DFT results

| crystal | space group | system | theory | remark | result | expt. |
|---|---|---|---|---|---|---|
| WPt2Ni | I4/mmm | - | SevenNet-l3i5 (machine-learned potential) | without LO-TO splitting | highest optical phonon frequency at Γ 229 cm^-1 | - |
| cubic SrLaZnIn | F4̄3m | - | HSE06 | - | V/N 30.4 Å³ per atom | - |
| tetragonal Cu₂ZnCl₄ | P4̄2m | - | PET-OMat-S (machine-learned potential) | - | Voigt–Reuss–Hill shear modulus 11.28 GPa; modulus of elasticity (Hill average) 29.68 GPa; C11 35.53 GPa; C12 21.09 GPa; C13 23.03 GPa; C33 35.38 GPa | - |
| orthorhombic InAlB₂P₄ | Pmm2 | - | AK13 | doubtful | relative permittivity ε_r (electronic contribution, averaged over directions) 8.986; n_∞ (orientational average) 2.998 | - |
| triclinic Ge₃C₅ | P1 | - | PBEsol | - | elastic Debye temperature θ_D 576.0 K | - |
| monoclinic Nb₂VMo | C2 | - | SOGGA | - | V/N 15.7 Å³ per atom | - |
| CaSnS2 | P4/mmm | - | r2SCAN | - | density 3.878 g/cm^3; average nearest-neighbor distance 2.877 Å; lattice parameter a 4.073 Å; c-axis length 5.755 Å; average S-site bond length (6 nearest neighbors) 2.879 Å | - |
| monoclinic Bi₂SSeTe | P2₁/m | - | HSE06+D3(BJ) | - | theoretical band gap 0.79 eV | - |
| Ga2In2TeS3Se2 | P1 | - | HISS | doubtful | directional harmonic mean hole mass ⟨1/m_h*⟩⁻¹ 0.612 m_e | - |
| cubic Ga₃AlAs₄ | P4̄3m | on the lattice of Ga3AlP4 | HSE06 | - | theoretical band gap 1.90 eV | Ga0.75Al0.25As (alloy, F-43m): band gap 1.81 eV (film, 300 K, direct, reflectivity) |
| Cd2SSe | Cm | - | PBEsol | - | V/N 26.4 Å³ per atom | - |
| Ba2BiTaO6 | C2/m | +3% biaxial strain in the (100) plane | LDA | - | V/N 15.9 Å³ per atom | - |
| ZrTiPt | P4/nmm | - | HSE06 | - | compression modulus 159 GPa | - |
| rhombohedral YZrP₂ | R3̄m | - | HSE06 | - | ΔH_f -1.70 eV per atom | - |
| TaV2Mo3 | Cmmm | - | PBEsol | - | density of states N(E) averaged over approximately E_F ± 0.2 eV 0.668 states/eV per atom; Voigt–Reuss–Hill shear modulus 79.64 GPa; modulus of elasticity (Hill average) 215.3 GPa; directionally averaged bare plasma frequency 7.583 eV; direction-averaged ρλ 6.615 10⁻¹⁶ Ω m²; Poisson's ratio (Hill) 0.352 | - |
| cubic indium monosulfide | Fm3̄m | - | rev-vdW-DF2 | - | density of states N(E) averaged over approximately E_F ± 0.2 eV 0.504 states/eV per atom; average electron speed at the Fermi level 7.612 10⁵ m/s; relative total energy (R3̄m phase taken as zero) 62.02 meV per atom | - |